First-principles data

With MACE-MPA-0 (machine-learned potential), we obtain for Mg₆Pb₂SSe₇ (space group Cm, monoclinic) a lowest Γ-point phonon frequency excluding acoustic modes (imaginary reported as negative) of -30.34 cm-1.
With SevenNet-0 (machine-learned potential), we obtain for Hf2CrPt (space group P4/mmm) (remark: doubtful: it relaxed to a cell whose proportions differ from the given one's by over 8%) a lowest Γ-point phonon frequency excluding acoustic modes (imaginary reported as negative) of 70.40 cm-1.
Calculations on AlB₈Mg₃ (space group P6/mmm, hexagonal) with PET-MAD-S 1.6 (machine-learned potential) yield a lowest Γ-point phonon frequency excluding acoustic modes (imaginary reported as negative) of 117.9 cm-1.
Calculations on MoCu3Te4 (space group P-43m) with PET-OMat-S (machine-learned potential) yield a lowest Γ-point phonon frequency excluding acoustic modes (imaginary reported as negative) of 63.37 cm-1.
Calculations on Pt₃S₃Se₅Ti (space group P3m1, trigonal) with r2SCAN+D3(BJ) yield a lowest Γ-point phonon frequency excluding acoustic modes (imaginary reported as negative) of 19.23 cm-1.
Calculations on AlGaN₄Sc₂ (space group I4̄, tetragonal) (uniaxially strained by -3% along [110]) with r²SCAN yield a lowest Γ-point phonon frequency excluding acoustic modes (imaginary reported as negative) of 216.9 cm-1, an average ε_∞ of 5.696 and an orientationally averaged refractive index in the long-wavelength limit of 2.387.
Calculations on Co6BGa2 (space group P-62m) with PET-OMat-S (machine-learned potential) yield a lowest Γ-point phonon frequency excluding acoustic modes (imaginary reported as negative) of 71.02 cm-1.
Calculations on Co₄NiPt (space group P6̄m2, hexagonal) with EAM (force field) yield a lowest Γ-point phonon frequency excluding acoustic modes (imaginary reported as negative) of 53.68 cm-1.
Calculations on AlC₂Cr₂Zr (space group P6₃/mmc, hexagonal) with GGA-PBEsol yield a lowest Γ-point phonon frequency excluding acoustic modes (imaginary reported as negative) of 61.49 cm-1.
With CHGNet 0.3.0 (machine-learned potential), we obtain for CrSbO4 (space group Cmmm) a lowest Γ-point phonon frequency excluding acoustic modes (imaginary reported as negative) of 70.29 cm-1.
Calculations on Au₄Li₃Ni₂ (space group C2/m, monoclinic) with PET-OMat-S (machine-learned potential) yield a lowest Γ-point phonon frequency excluding acoustic modes (imaginary reported as negative) of 69.96 cm-1.
With vdW-DF3-opt1, we obtain for Pt₂Si (space group Fm3̄m, cubic) a lowest Γ-point phonon frequency excluding acoustic modes (imaginary reported as negative) of 158.2 cm-1.
Calculations on CO2 (space group Pbcn) (at 8 GPa) with optB86b-vdW yield a lowest Γ-point phonon frequency excluding acoustic modes (imaginary reported as negative) of -40.25 cm-1.
Calculations on NbW₄ (space group I4/m, tetragonal) with PET-OMat-S (machine-learned potential) yield a lowest Γ-point phonon frequency excluding acoustic modes (imaginary reported as negative) of 139.1 cm-1.
With LDA, we obtain for TaNbAs2 (space group Imm2) a lowest Γ-point phonon frequency excluding acoustic modes (imaginary reported as negative) of 135.1 cm-1.
Calculations on BaNi2Ga5 (space group Immm) with SevenNet-0 (machine-learned potential) yield a lowest Γ-point phonon frequency excluding acoustic modes (imaginary reported as negative) of 16.44 cm-1.